Formula & System & Method & Result \\
\hline
aqueous species Cu(C$_4$H$_4$O$_4$)(H$_2$O)⁻ & distorted T-shaped, singlet, ligand bound by 2 carboxyl O; ligand, in any protonation state: succinate & B3LYP-D4/C-PCM with no outer waters & internuclear distance between the most positively charged H and the O bonded to it 0.971 Å; ZPE correction 278.6 kJ/mol; ligancy of Cu 3 \\
aqueous [Ge(C6H5O3)(OH)5]²⁻ & octahedral, singlet, ligand bound by 1 phenolic O; ligand, in any protonation state: maltolate & B3LYP-D4/C-PCM with no outer waters & internuclear distance between the most positively charged H and the O bonded to it 0.967 Å; ZPE correction 441.6 kJ/mol; ligancy of Ge 6 \\
Ru(C$_2$HO$_4$)(H$_2$O)$_5$⁺ (aq) & octahedral, singlet, ligand bound by 1 carboxyl O, protonated at carboxyl O; ligand, in any protonation state: oxalate & B3LYP-D4/C-PCM with no outer waters & internuclear distance between the most positively charged H and the O bonded to it 0.972 Å; ZPE correction 432.7 kJ/mol; ligancy of Ru 6 \\
aqueous [VO(C$_4$H$_4$O$_6$)(OH)(H$_2$O)$_2$] complex & distorted octahedral, singlet, ligand bound by 1 alcohol O and 1 carboxyl O, protonated at alcohol O and carboxyl O; ligand, in any protonation state: L-tartrate & B3LYP-D4/C-PCM with no outer waters & internuclear distance between the most positively charged H and the O bonded to it 0.973 Å; ZPE correction 420.2 kJ/mol; ligancy of V 6 \\
aqueous species Hf(C$_6$H$_4$O$_2$)$_2$(OH)(H$_2$O)$_2$⁻ & pentagonal bipyramidal, singlet, ligand bound by 4 phenolic O; ligand, in any protonation state: catecholate & B3LYP-D4/C-PCM with no outer waters & internuclear distance between the most positively charged H and the O bonded to it 0.971 Å; ZPE correction 612.9 kJ/mol; ligancy of Hf 7 \\
aqueous [MoO(H$_3$SiO$_4$)(OH)$_2$(H$_2$O)$_2$] complex & distorted octahedral, doublet, ligand bound by 1 O, protonated at O ×3; ligand, in any protonation state: silicate & B3LYP-D4/C-PCM with no outer waters & internuclear distance between the most positively charged H and the O bonded to it 0.972 Å; ZPE correction 334.1 kJ/mol; ligancy of Mo 6 \\
aqueous [Co(C$_5$H$_7$NO$_4$)(H$_2$O)$_3$] complex & octahedral, quartet, ligand bound by 1 amine N and 2 carboxyl O; ligand, in any protonation state: L-glutamate & B3LYP-D4/C-PCM with no outer waters & internuclear distance between the most positively charged H and the O bonded to it 0.971 Å; ZPE correction 533.2 kJ/mol; ligancy of Co 6 \\
[TeO$_2$F(OH)]²⁻(aq) & four-coordinate seesaw, total spin 0 & B3LYP-D4/C-PCM with no outer waters & internuclear distance between the most positively charged H and the O bonded to it 0.972 Å; ZPE correction 46.7 kJ/mol; ligancy of Te 4 \\
aqueous [Sn(C2H3O2)2(OH)2(H2O)2] & octahedral, singlet, ligand bound by 2 carboxyl O; ligand, in any protonation state: acetate & B3LYP-D4/C-PCM with no outer waters & internuclear distance between the most positively charged H and the O bonded to it 0.974 Å; ZPE correction 466.2 kJ/mol; ligancy of Sn 6 \\
aqueous [Sr(C3H2O4)(H2O)7] & square antiprismatic, singlet, ligand bound by 1 carboxyl O; ligand, in any protonation state: malonate & B3LYP-D4/C-PCM with no outer waters & internuclear distance between the most positively charged H and the O bonded to it 0.970 Å; ZPE correction 575.8 kJ/mol; ligancy of Sr 8 \\
aqueous [Pb(H$_2$PO$_4$)$_2$(H$_2$O)$_3$] complex & roughly square pyramidal, singlet, ligand bound by 2 phosphoryl O, protonated at phosphoryl O ×4; ligand, in any protonation state: phosphate & B3LYP-D4/C-PCM with no outer waters & internuclear distance between the most positively charged H and the O bonded to it 0.973 Å; ZPE correction 394.0 kJ/mol; ligancy of Pb 5 \\
Ti(C$_2$O$_4$)(H$_2$O)$_4$⁺ (aq) & octahedral, doublet, ligand bound by 2 carboxyl O; ligand, in any protonation state: oxalate & B3LYP-D4/C-PCM with no outer waters & internuclear distance between the most positively charged H and the O bonded to it 0.972 Å; ZPE correction 325.5 kJ/mol; ligancy of Ti 6 \\